amorphous Ba37Zr32La31 oxide was studied in r2SCAN with HSE06's shift (remark: a learned potential made the glass), where its theoretical Tauc gap equals 4.981 eV and its n(633 nm) equals 2.002.
amorphous (Al0.66Sc0.34)2O3 was studied in r2SCAN with HSE06's shift (remark: a learned potential made the glass), where its theoretical Tauc gap equals 5.883 eV and its n(633 nm) equals 1.830.
amorphous germanium-tellurium-selenium (16 at.% Ge, 35 at.% Te and 49 at.% Se) was studied in r2SCAN with HSE06's shift (remark: a learned potential made the glass; this method failed a lab check: Tauc gap, between like materials), where its theoretical Tauc gap equals 1.027 eV.
amorphous Zr18.1Ta13.1O68.8 was studied in r2SCAN with HSE06's shift (remark: a learned potential made the glass), where its theoretical Tauc gap equals 4.829 eV and its n(633 nm) equals 2.174.
amorphous La30.9Sr11.4O57.7 was studied in r2SCAN with HSE06's shift (remark: a learned potential made the glass), where its theoretical Tauc gap equals 4.592 eV and its n(633 nm) equals 2.014.
amorphous Zr17.9Nb8.3Hf5.8O68.1 was studied in r2SCAN with HSE06's shift (remark: a learned potential made the glass), where its theoretical Tauc gap equals 4.422 eV and its n(633 nm) equals 2.211.
Within r2SCAN with HSE06's shift, amorphous Hf17.3Zr9.7La7.6O65.4 (remark: a learned potential made the glass) is found to have a theoretical Tauc gap of 5.252 eV and a n(633 nm) of 2.092.
Within r2SCAN with HSE06's shift, amorphous HZO (Hf:Zr = 92:8) (remark: a learned potential made the glass) is found to have a theoretical Tauc gap of 5.377 eV and a n(633 nm) of 2.109.